Simulation summary

compound  case  functional  remark  result
amorphous InGaZnO4  24 Zn atoms, defect-free, quenched sample 1  LAK on r²SCAN geometries  such values missed their lab check; a learned potential made the glass  average magnitude of the ⁶⁷Zn quadrupole coupling constant C_Q over all Zn atoms 22.7 MHz; site-averaged magnitude of the ⁶⁷Zn NMR quadrupolar coupling C_Q (17 sites with 4 O in the first coordination shell) 22.3 MHz; site-averaged magnitude of the ⁶⁷Zn NMR quadrupolar coupling C_Q (6 sites with 5 O in the first coordination shell) 19.1 MHz
GeH4-adsorbed α-quartz SiO2 (0001) surface, 9.7 geminal silanol groups/nm²  molecular adsorbate, areal density 0.70 nm⁻²  r²SCAN+rVV10  -  deformation energy of the substrate 0.00 eV; adsorbate deformation energy 0.00 eV; interaction energy (E_int) of the distorted fragments, adsorbate and surface -0.21 eV; dispersion component of the adsorption energy from the nonlocal correlation functional -0.13 eV; adsorption-induced change in zero-point energy 0.03 eV; highest adsorbate harmonic frequency 2179 1/cm